Formula	Space group	System	Functional	Remark	Magnetization M [μB per atom]
VSn2MoO8	Imm2	-	GGA-PBEsol	-	0.25
hexagonal hafnium iron germanide (HfFe6Ge6)	P6/mmm	(10-11) face, 11.3 Å thick film	GGA-PBEsol	not the ground state	0.73
RhCo	R-3m	(11-20) surface, 5.2 Å film	GGA-PBE	-	1.43
orthorhombic Cr3AlO4Cl4	Amm2	-	r2SCAN meta-GGA	-	0.75
orthorhombic niobium manganese boride (NbMnB2)	Amm2	(010) face, 9.6 Å thick film	GGA-PBE	-	0.49
rhombohedral chromium manganese telluride (CrMnTe2)	R3m	(11-20) face, 8.9 Å thick film	GGA-PBEsol	-	2.08
Heusler TiCo2Sn	-	(110) face, 4.2 Å thick film	GGA-PBE	-	0.00
CdI2-type FeBr2	P-3m1	sheet, 1 layer	GGA-PBEsol	-	1.33
monoclinic Fe5Co2Pt2Ni intermetallic	P2/m	-	GGA-PBE	-	1.81
Pt2Ni3 intermetallic	-	(100) film, film thickness ~8 Å, {211}-oriented with respect to the parent cubic axes, Au in place of the outermost Pt	GGA-PBEsol	-	0.51
orthorhombic iron cobalt nickel boride (Fe2CoNiB2)	Fmm2	(110) face, 3.6 Å thick film	GGA-PBE	-	0.98
orthorhombic CuSiO3	Pmma	sheet, thickness 1 layer	PBE+D3(BJ)	not the ground state	0.20
tetragonal sodium manganese phosphide (NaMnP)	P4/nmm	-	GGA-PBEsol	-	0.42
Fe2Co5	C2/m	(100) surface, 4.1 Å film	GGA-PBEsol	-	2.05
orthorhombic CoPtNiAl3 intermetallic	Amm2	-	GGA-PBEsol	-	0.11
orthorhombic magnesium nickel fluoride (MgNiF4)	Cmmm	(100) face, 6.6 Å thick film	GGA-PBEsol	-	0.33